Computed values

compound & space group & system & functional & remark & result \\
\hline
BaSrO2 & P-6m2, No. 187 & (11-20)-oriented surface, d_slab = 5.5 Å & HSE06 & - & calculated minimum direct band gap 1.724 eV \\
Ni3Ge & I4/mmm, No. 139 & (100)-oriented surface, d_slab = 5.4 Å & HSE06 & - & N(E) within ~0.2 eV of E_F 0.388 states/eV per atom \\
Au3Sn2Bi2 & C2/m, No. 12 & (110)-oriented surface, d_slab = 12.1 Å & r2SCAN+SOC & doubtful: it includes the strain energy of another functional's geometry & E_surf 0.6 J/m² \\
cubic Laves phase NbCo2 & - & substitutional Ag on the Co site (Ag(Co)), substitution level 1/16 & PBEsol & - & ΔE_sub 1.9 eV \\
PtNiCu2Al6 & Cm, No. 8 & (010)-oriented surface, d_slab = 8.3 Å & LDA & - & E_vac − E_F 4.7 eV \\
Bi4Se2S & R-3m & neutral B interstitial, 28-atom cell & MS1 & - & N(E) within ~0.4 eV of E_F 0.274 states/eV per atom \\
Ta3Nb2Au & Cmmm, No. 65 & - & LDA & - & N(E) within ~0.4 eV of E_F 0.879 states/eV per atom \\
LaYCu2Si2 & P-3m1 & (11-20) surface, 8.3 Å film & HSE06 & doubtful: the cells may differ in a second way, such as a distortion that only some of them made, so their differences needn't come from the stated change & E_vac − E_F 3.5 eV \\
Sr2MgS3 & P-3m1, No. 164 & neutral S vacancy defect (Vac(S)) (next to 3 Mg and 3 Sr), 24-atom supercell, elemental reference states & r2SCAN & - & energy of formation 5.1 eV \\
Ru2RhCo3 & P3m1 & - & HSE06 & - & calculated E_gap 0.0 eV \\
KPbBi & P6_3mc, No. 186 & (10-10)-oriented surface, d_slab = 8.1 Å & MVS & doubtful & E_vac − E_F 3.7 eV \\
2H-tungsten disulfide & - & substitutional Sn on the W site (Sn(W)), substitution level 1/8 & rVV10 & - & ΔE_sub 5.0 eV \\